Simulation summary

At the HSEsol level, tetragonal NbRe2Zr in P4/mmm (shear strain of +1.12% between the [100] and [001] directions) shows a theoretical energy gap of 0.00 eV. At the r²SCAN level, Hf<sub>3</sub>ZrO in Pm-3m shows a volumetric mass density of 11.66 g cm⁻³, a mean nearest-neighbor separation of 2.440 Å, a lattice parameter along the a axis of 4.507 Å and an average nearest-neighbor distance at the 6-coordinate O site of 2.253 Å. According to GGA-PBEsol, Al<sub>2</sub>CS in P-4m2 has a formation enthalpy of -0.53 eV per atom. At the MS-B86bl level, Cd2CuZnO4 in P-42m shows an average volume per atom of 14.0 Å³ per atom. According to HSE06, TiNbO<sub>4</sub> in I-4m2 (+1% [001] uniaxial strain) has an average volume per atom of 12.5 Å³ per atom. At the HSE06 level, layered LiCoO2 in R-3m (+1.2% uniaxial strain along [1-100]) shows a theoretical energy gap of 4.19 eV. According to SCAN+rVV10, TaNbMo4 in P-3m1 has a N(E) within ~0.2 eV of E<sub>F</sub> of 0.446 states/eV per atom. According to r²SCAN+rVV10, BaCd<sub>2</sub>O<sub>3</sub> in Immm has an average volume per atom of 15.4 Å³ per atom.